Computed values

Calculations on the reaction Hacac → C5H7O2* + H* (by C-H scission; Hacac = acetylacetone (enol)) on bare (0001) face of ruthenium (1.01 nm² supercell, gas pressure 10 Pa) with transition-state theory on r2SCAN+rVV10 (remark: this method missed its lab check on sticking probabilities) yield a lg(k_rev/s⁻¹), T = 250 °C of 4.9 and a decadic logarithm of the reaction probability per incident molecule at 250 °C of 0.0.
Calculations on a surface Cu atom (bonded to 9 Cu, and to O of the adsorbate; 0.1 Å above the adsorbate-free surface's top heavy atom; one of 5 alike) beside reacted Ge(OMe)4 (split into C3H9GeO3 (on Cu) and CH3O (on Cu)) on bare Cu(111) (coverage 1.14 per nm²) with r2SCAN+rVV10 (remark: other products may be lower) yield a smallest bond length d(Cu–Cu) of 2.48 Å, a largest bonded Cu–Cu distance of 2.65 Å and a surface–adsorbate Cu–O bond length of 2.14 Å.
Calculations on an adlayer of Cp on Si-terminated C49-TiSi2(021) (axes a < c < b) (lateral cell area: 1.9 nm²) with r2SCAN+rVV10//rev-vdW-DF2 (remark: not checked against measurements) yield an average formation energy per adsorbate with respect to CH4 and H2 gases, 3.7 adsorbates/nm² of 6.24 eV, an average formation energy per adsorbate with respect to CH4 and H2 gases, 4.2 adsorbates/nm² of 6.31 eV, an average formation energy per adsorbate with respect to CH4 and H2 gases, 4.7 adsorbates/nm² of 6.51 eV and an average formation energy per adsorbate with respect to CH4 and H2 gases, 5.3 adsorbates/nm² of 6.66 eV.
Calculations on AlH(CH2CHCH2) adsorbed on the Al/Co termination of CoAl(110) with r2SCAN+rVV10//rev-vdW-DF2 (remark: the same calculation in rev-vdW-DF2 missed its lab check; the slab's lower magnetic state isn't used) yield a formation energy relative to Al(s), CH4(g) and H2(g) of 0.96 eV.
Calculations on a pair made of Hf replacing Si and C replacing Si (Hf_Si–C_Si) in α-quartz silica (No. 154) (charge 0, C1 symmetry, local vibrational mode: the 5th highest of 5, mostly of atoms other than the defect's C, in a phonon gap) with DFT (r2SCAN) (remark: its lab check passed, but had no case like this; the structure may be metastable in r2SCAN; may lie within the host's longitudinal optical band) yield a harmonic isotope shift ν(¹³C) − ν(¹²C) for substitution of the defect C atom of -1.2 cm-1.
With r2SCAN+rVV10, we obtain for a zero-bias junction of w-Al0.67Sc0.33N(0001) with N-terminated ZrN(111) on both sides (single-domain film of 8 cation layers, zigzag-chain ordering of the minority cation, abrupt interfaces, rocksalt ZrN coherently strained to the film) (remark: not checked against measurements) a mean cation–anion relative polar displacement along the plane normal in the bulk of 0.50 Å.
Calculations on the P21/c monoclinic phase of HfO2 with Yb dopants at 6.25% of cation sites and charge-neutralizing O vacancies at 1.56% of sites (no applied stress, one SQS realization with cell contents Hf30Yb2O63) with DFT (r2SCAN) (remark: not checked against measurements) yield a short lattice constant of the pseudocubic cell of 5.132 Å, a second-longest pseudocubic lattice parameter of 5.193 Å and a longest pseudocubic lattice parameter of 5.304 Å.
With r2SCAN+rVV10, we obtain for an antiparallel bilayer of HfSe2 in AbC AcB stacking (sites lettered from the bottom, anions in capitals) (remark: not checked against measurements) a ΔV (top vacuum − bottom vacuum) of 59.9 mV, an average electrostatic potential at the top-layer atoms relative to the bottom-layer atoms of 50.3 mV and a bottom-to-top interlayer electron transfer Δn of -1.38 ×10¹² cm⁻².
With DFT (r2SCAN), we obtain for orthorhombic OsTiGe (No. 46) (with b the longest axis and c the shortest) a cell length a of 7.228 Å, a b lattice parameter of 11.334 Å and a c-axis lattice parameter of 6.576 Å.
With HSE06 + a hydrogenic model with r2SCAN's band mass, we obtain for Si on Sb's site in rhombohedral Sb2Te3 (R-3m) (remark: an unsure finite-size correction; spin-orbit coupling matters here, and is left out; this method missed its lab check) an ε(0/-1) − Ev of 0.00 eV and an Ec − ε(0/-1) of 0.43 eV.
Calculations on polar orthorhombic (Pca21) ZrO2 with Sr on 3.12% of the cation sites and compensating vacancies on 1.56% of the O sites ((111) film at 0% biaxial strain, one quasi-random Zr31SrO63 cell, uniform polarization reversal with the polar and spacer layers swapping roles) with r2SCAN+rVV10 yield a volume per cation site at the transition state of 34.20 Å³ and a calculated Eg (at the transition state) of 4.15 eV.
Calculations on an O vacancy near the interface of Al2O3 on 4H-SiC(0001) (5.4 Å into the amorphous Al2O3 from interface 1, the Si face, (0001), of 4H-SiC against Al2O3, at a site bonded to 3 Al) with DFT (r2SCAN) (remark: one site in one model; one charge is only metastable; includes a wider rearrangement of the stack; a lower structure may be missing; the same calculation in HSE06 missed its lab check) yield a position of the +2/0 charge transition level relative to the valence-band maximum of 4H-SiC of -0.23 eV.